DFT results

[HSE06+rVV10 on r2SCAN+rVV10 geometries] one In atom on free-standing pristine monolayer 1H-WSe2, at 2% biaxial tension, where it lands, in a periodic sheet of 81 atoms (remark: the spin state depends on the k-mesh): highest occupied level relative to vacuum on the atom side = -3.75 eV, ε_LUMO relative to E_vac on the atom's side = -3.49 eV
[r2SCAN+rVV10] Sn adatom on free-standing 1H-WS2 monolayer with a WS_6 vacancy, one W removed with all six nearest S, as adsorbed, periodic sheet model with 74 atoms: highest occupied level relative to vacuum on the atom side = -5.78 eV, ε_LUMO relative to E_vac on the atom's side = -5.26 eV
[HSE06+rVV10 on r2SCAN+rVV10 geometries] one Pb atom on a perfect, vacancy-free 1T-PtS2 ML sheet (freestanding), as adsorbed, periodic sheet model with 48 atoms (remark: the spin state depends on the k-mesh): highest occupied level relative to vacuum on the atom side = -4.84 eV, ε_LUMO relative to E_vac on the atom's side = -4.04 eV
[HSE06+rVV10 on r2SCAN+rVV10 geometries] one Hf atom on free-standing monolayer 1H-MoTe2 with O in place of one Te of the upper face, where it lands from above, in a periodic sheet of 63 atoms: highest occupied level relative to vacuum on the atom side = -5.16 eV, ε_LUMO relative to E_vac on the atom's side = -3.90 eV
[r2SCAN+rVV10] single Zr atom on suspended h-BN monolayer with a tetravacancy centred on one N whose 6 edge atoms are each terminated by one H, as adsorbed, periodic sheet model with 74 atoms: highest occupied level relative to vacuum on the atom side = -3.15 eV, ε_LUMO relative to E_vac on the atom's side = -2.08 eV
[r2SCAN+rVV10] one Zr atom on unsupported 1T-PtSe2 monolayer with one missing Pt atom, as adsorbed, incident from above, supercell with 47 atoms in the sheet: highest occupied level relative to vacuum on the atom side = -5.75 eV, ε_LUMO relative to E_vac on the atom's side = -4.46 eV
[HSE06+rVV10 on r2SCAN+rVV10 geometries] Sr adatom on a free-standing 1T-PtSe2 monolayer containing a single top-layer Se vacancy, as adsorbed, incident from above, supercell with 47 atoms in the sheet: highest occupied level relative to vacuum on the atom side = -5.07 eV, ε_LUMO relative to E_vac on the atom's side = -4.11 eV
[r2SCAN+rVV10] single Mo atom on freestanding 1H-MoTe2 monolayer with one Te vacancy in the top Te layer, as adsorbed, incident from above, supercell with 62 atoms in the sheet: highest occupied level relative to vacuum on the atom side = -4.80 eV, ε_LUMO relative to E_vac on the atom's side = -4.22 eV
[r2SCAN+rVV10] Pb adatom on a free-standing 1T-HfSe2 monolayer containing a single top-layer Se vacancy, as adsorbed, incident from above, supercell with 47 atoms in the sheet (remark: the spin state depends on the k-mesh): highest occupied level relative to vacuum on the atom side = -4.85 eV, ε_LUMO relative to E_vac on the atom's side = -4.76 eV
[r2SCAN+rVV10] one lead atom on an unsupported GaS monolayer with one sulfur vacancy on the upper side, as adsorbed, incident from above, supercell with 63 atoms in the sheet: highest occupied level relative to vacuum on the atom side = -5.41 eV, ε_LUMO relative to E_vac on the atom's side = -4.53 eV
[r2SCAN+rVV10] Y adatom on a free-standing 1H-MoSe2 monolayer with two neighbouring V_Se2 column vacancies, top and bottom Se missing in each, as adsorbed, periodic sheet model with 77 atoms: highest occupied level relative to vacuum on the atom side = -4.66 eV, ε_LUMO relative to E_vac on the atom's side = -4.04 eV
[r2SCAN+rVV10] Pb adatom on freestanding 1H-MoS2 (monolayer) with a triple S-column vacancy around one ring, as adsorbed, periodic sheet model with 75 atoms: highest occupied level relative to vacuum on the atom side = -5.73 eV, ε_LUMO relative to E_vac on the atom's side = -4.80 eV
[HSE06+rVV10 on r2SCAN+rVV10 geometries] one V atom on unsupported monolayer hexagonal BN containing a Stone-Wales defect, as adsorbed, incident from above, supercell with 72 atoms in the sheet (remark: the atom heals the defect): highest occupied level relative to vacuum on the atom side = -4.97 eV, ε_LUMO relative to E_vac on the atom's side = -2.38 eV